Calculated properties

crystal & symmetry & method & result \\
\hline
magnesium nickel antimonide MgNiSb & #62 & GGA-PBE & volume 18.7 Å³/atom \\
Ti$_2$Ta$_3$SiC$_4$ & #194 & GGA-PBE & density 9.91 g/cm³; energy above competing phases 18 meV/atom; cohesive energy 7.81 eV/atom; states at Fermi level 0.38 per eV per atom \\
Ni$_2$O$_3$ (nickel(III) oxide) & #60 & GGA-PBE & largest atomic moment 0.65 μB; magnetisation 0.00 T; size of the spin polarisation at Fermi level 0.0 %; lead of parallel spins over the best other order -13 meV per magnetic atom \\
Zr6PtCd & Pm-3 & r²SCAN & net magnetic moment 0.00 μB/atom \\
rhombohedral yttrium oxychloride & - & QSGW & least direct gap by QSGW 8.40 eV \\
Au5In & P6322 & r²SCAN & net magnetic moment 0.00 μB/atom \\
LiVS$_2$ (lithium vanadium disulfide) & #166 & HSE & calculated band gap 1.57 eV \\
NaLiMgSe2 & P3m1 & r2SCANh & net magnetic moment 0.00 μB/atom \\
Sr2CoO4 & I4/mmm & r2SCAN+rVV10 & volume 12.6 Å³/atom \\
lanthanum chromium molybdenum oxide LaCrMoO$_6$ & #12 & r2SCAN+U & calculated least direct gap 2.00 eV \\
PdAs$_2$ (palladium diarsenide) & #58 & r²SCAN & formation energy -0.32 eV/atom \\
rubidium potassium platinum hydride Rb$_2$K$_2$PtH$_4$ & #139 & r2SCAN+rVV10 & formation energy -0.32 eV/atom \\
yttrium gallium fluoride YGaF$_6$ & #163 & GGA-PBE & density 3.72 g/cm³; energy above competing phases 16 meV/atom; cohesive energy 5.07 eV/atom \\
Li$_2$SrSiS$_4$ & #121 & r2SCANh & volume 20.5 Å³/atom \\
CsCr$_2$NS$_2$ & #25 & GGA-PBE & volume 19.2 Å³/atom \\
palladium scandium iodide PdSc$_6$I$_{10}$ & #2 & r2SCAN+rVV10 & density 4.95 g/cm³; energy above competing phases 7 meV/atom; cohesive energy 3.86 eV/atom \\
iron chromium vanadium oxide FeCrVO$_7$ & #2 & r2SCAN+U & volume 13.8 Å³/atom \\
lithium chromium fluoride LiCrF$_6$ & #148 & r2SCAN+U & volume 11.6 Å³/atom \\
potassium iron oxide K$_2$Fe$_4$O$_7$ & #162 & GGA-PBE & formation energy -1.40 eV/atom \\
silver chromium titanium sulfide AgCrTiS$_4$ & #24 & r²SCAN & density 4.14 g/cm³; energy above competing phases 4 meV/atom; cohesive energy 4.33 eV/atom \\
Cs$_2$In$_3$ intermetallic & #139 & r²SCAN & density 4.98 g/cm³; energy above competing phases -16 meV/atom; cohesive energy 2.02 eV/atom \\
Ca$_9$Ag$_2$Zn$_7$ intermetallic & #10 & r²SCAN & net magnetic moment 0.00 μB/atom \\
Cu$_3$TaSeS$_3$ & #160 & HSE & volume 20.8 Å³/atom \\
CsTa(AsO4)2 & C2/m & r²SCAN & formation energy -2.01 eV/atom \\